Simulation summary

Zn at the Σ9 symmetric tilt GB in fcc Rh with boundary plane (221) and tilt axis [1-10], on Rh sites, solute coverage 1.15 atoms/nm²
functional: r2SCAN meta-GGA
minimum Zn-Rh internuclear distance: 2.64 Å
net atomic charge of the Zn solute from Bader analysis: 0.48 e
dilation normal to the GB plane relative to the clean GB: 0.00 Å